Calculations on Rb2LiLuCl6 in Fm-3m, #225 with r2SCAN+rVV10 yield an E(VB) − E(VB−1) of 0.00 eV.
Calculations on Tl2ZrS3 in P21/m, #11 with r2SCAN+rVV10 yield an average Bader volume per Tl atom of 28.9 Å^3, an average Bader volume per Zr atom of 12.7 Å^3 and an average Bader volume per S atom of 27.1 Å^3.
Calculations on Sr5Pd6P6 in Pmma, #51 with r2SCAN meta-GGA yield an occupation n_4d per Pd atom of 9.4, a centroid of the occupied Pd 4d PDOS (EF = 0) of -3.20 eV, an occupation n_3p per P atom of 4.1 and a centroid of the occupied P 3p PDOS (EF = 0) of -3.21 eV.
With r2SCAN meta-GGA, we obtain for Sc5AsSe4 in Immm, #71 a wavelength of the reflectance dip of 550 nm and a reflectivity at the dip wavelength of 11 %.
With r2SCAN meta-GGA, we obtain for KScO2 in R-3m, #166 an occupation n_3p per K atom of 6.0, a normalized first moment of the occupied K 3p projected density of states about the VBM of -12.38 eV, an occupation n_3d per Sc atom of 1.2, a normalized first moment of the occupied Sc 3d projected density of states about the VBM of -1.88 eV, an occupation n_2p per O atom of 5.1 and a normalized first moment of the occupied O 2p projected density of states about the VBM of -1.41 eV.
Calculations on Ti5Sn4 in P63/mcm with r2SCAN meta-GGA yield a net spin moment of 0.1 μB per atom.
Calculations on LiTlPtO4 in Imma, #74 with r2SCAN + spin-orbit coupling yield a VB spin splitting of 0.00 meV, a valence-band spin-splitting coefficient α of 0.00 eV Å, a magnitude of the conduction-band spin splitting of 0.00 meV and a CB spin-splitting coefficient α of 0.00 eV Å.
With r2SCAN meta-GGA, we obtain for marcasite-type osmium diantimonide an occupation n_5d per Os atom of 7.3, a normalized first moment of the occupied Os 5d projected density of states about the VBM of -2.28 eV, an occupation n_5s per Sb atom of 1.6, a normalized first moment of the occupied Sb 5s projected density of states about the VBM of -9.38 eV, an occupation n_5p per Sb atom of 3.2 and a normalized first moment of the occupied Sb 5p projected density of states about the VBM of -3.30 eV.